Q: What does HISS give for orthorhombic In2Al2NP3 [Pmm2]?
A: The theoretical band gap is 1.2 eV.

Task: estimate the HSEsol result for monoclinic AlNb2MoW2 [C2/m].
Answer: theoretical band gap 0.0 eV

Task: estimate the r2SCAN result for MnWO4 [P-1] (on the lattice of CuWO4) (remark: doubtful: two programs disagree under PBEsol).
Answer: theoretical band gap 1.0 eV

Task: estimate the OFR2 result for BaAgCuAs2 [I-4m2].
Answer: theoretical band gap 0.0 eV

Q: What does DD-RSH-CAM give for rhombohedral ScI3 [R-3] (under biaxial strain of -3% in the (0001) plane)?
A: The theoretical band gap is 3.5 eV.

Q: What does HISS give for trigonal NbTaMo4 [P3m1]?
A: The theoretical band gap is 0.0 eV.

Task: estimate the r2SCAN+SOC result for hexagonal RuAg3 [P-6m2].
Answer: theoretical band gap 0.0 eV

Q: What does rev-vdW-DF2 give for NiAs-type TiAs (under +4.5% shear between [11-20] and [1-100])?
A: The theoretical band gap is 0.0 eV.